Simulation summary

Sr3CaF8 [I4/mmm], electrons by HSE06+SOC -> Seebeck coefficient at 300 K (doping 1e+18 per cm³) -413 μV/K, Seebeck coefficient at 300 K (doping 1e+19 per cm³) -222 μV/K, Seebeck coefficient at 300 K (doping 1e+20 per cm³) -73 μV/K
ZnIn4P4S [R3m], T = 600 K by r2SCAN+rVV10 -> frequency below which heat is carried in 100 nm grains (50%) 56 cm-1, frequency below which heat is carried in 100 nm grains (90%) 104 cm-1
Ba2WO3F4 [Cc] by r²SCAN -> mean phonon frequency (Ba) 97 cm-1, mean phonon frequency (W) 202 cm-1, mean phonon frequency (O) 473 cm-1, mean phonon frequency (F) 239 cm-1
TiRuRhGa [F-43m], hole transport by r2SCAN+SOC (remark: The undoped crystal's own electrons and holes change the coefficient by 10 μV/K or more up to 10²⁰ per cm³ at 300 K, up to 10²⁰ at 600 K and up to 10²⁰ at 900 K, and the second set's often at heavier doping and lower temperature too. Those values, of which some even have their sign reversed, hang on the overlap, and on giving electrons and holes the same relaxation time. HSE06 gives these bands a gap of 0.09 eV) -> Seebeck coefficient at 600 K (doping 1e+18 per cm³) -24 μV/K, Seebeck coefficient at 600 K (doping 1e+19 per cm³) -22 μV/K, Seebeck coefficient at 600 K (doping 1e+20 per cm³) -1 μV/K, Seebeck coefficient at 600 K (doping 1e+21 per cm³) 40 μV/K